Simulation summary

Within r2SCAN, La3Au2In3 [P-62m] is found to have a bare plasma frequency ω_pl of 3.57 eV, a root mean square (RMS) electron velocity on the Fermi surface of 4.61 ×10⁵ m/s, a ρ·λ of 18.8 ×10⁻¹⁶ Ω m², a minimum plasma frequency of 2.93 eV, a largest principal plasma frequency of 4.59 eV and a best-axis ρλ of 12.2 ×10⁻¹⁶ Ω m².
Within r2SCAN, ScPd3Al2 [P4/mmm] is found to have a bare plasma frequency ω_pl of 5.79 eV, a root mean square (RMS) electron velocity on the Fermi surface of 6.69 ×10⁵ m/s, a ρ·λ of 10.9 ×10⁻¹⁶ Ω m², a minimum plasma frequency of 4.41 eV, a largest principal plasma frequency of 6.37 eV and a best-axis ρλ of 8.77 ×10⁻¹⁶ Ω m².
IrZnGe2 [Cmcm, orthorhombic] was studied in r2SCAN, where its bare plasma frequency ω_pl equals 4.34 eV, its root mean square (RMS) electron velocity on the Fermi surface equals 6.07 ×10⁵ m/s, its ρ·λ equals 16.8 ×10⁻¹⁶ Ω m², its minimum plasma frequency equals 3.33 eV, its largest principal plasma frequency equals 4.89 eV and its best-axis ρλ equals 13.7 ×10⁻¹⁶ Ω m².
KIrCl6 [F-43m, cubic] was studied in r²SCAN+rVV10, where its bare plasma frequency ω_pl equals 1.41 eV, its root mean square (RMS) electron velocity on the Fermi surface equals 1.76 ×10⁵ m/s, its ρ·λ equals 46.9 ×10⁻¹⁶ Ω m² and its transport spin polarisation equals -100 %.